* InYSe₂S in Cc: SevenNet-0 (machine-learned potential) formation energy from the elements -1.18 eV atom⁻¹
* MgLi₂GeSe₄ in I4̄: r²SCAN+SOC formation energy from the elements -1.06 eV atom⁻¹
* PtNb₂Ta₂ in Cm: RPA@r²SCAN formation energy from the elements -0.23 eV atom⁻¹
* Pb₄S₂SeTe in P4mm: SCAN+rVV10 formation energy from the elements -0.51 eV atom⁻¹
* AlAgB₄ in Immm: PBEsol+D3 formation energy from the elements 0.24 eV atom⁻¹
* Zn₂RuHf₃ in P4/mmm: DFT-r2SCAN formation energy from the elements -0.43 eV atom⁻¹
* Na4H4TeS3 in P1: optB86b-vdW (remark: doubtful: it includes the strain energy of another functional's geometry) formation energy from the elements -0.55 eV atom⁻¹
* Pb5Se3Te2 in R3m: DFT-HSE06 formation energy from the elements -0.38 eV atom⁻¹